DFT results

MoBiO$_4$(010) surface (space group Pnc2, orthorhombic), thickness t = 8.1 Å by r2SCAN meta-GGA => avg. NN distance r$_{NN}$ 1.920 Å, geometric slab thickness excluding atomic radii 7.510 Å, shortest nearest-neighbor distance 1.712 Å